Computed values

Compound  Symmetry  Functional  Remark  Result
ZrMoRu  I4mm  PET-OMat-S (machine-learned potential)  -  bulk modulus 180 GPa
NaAgZnSnS4  I-4  r2SCAN+D3(BJ)+SOC  doubtful  hole mass (harmonic mean over directions) 0.619 m_e
monoclinic GdY3O4F4  Cm, no. 8  SevenNet-0 (machine-learned potential)  -  volume 13.7 Å³/atom
NbW2Au3  P4/mmm  DFT-PBEsol  -  density of states within about 0.2 eV of the Fermi level 0.805 states/eV per atom; shear modulus (Hill average) 85.37 GPa; Young's modulus (Hill average) 229.2 GPa; elastic constant C11 388.5 GPa; elastic constant C12 146.5 GPa; elastic constant C13 196.5 GPa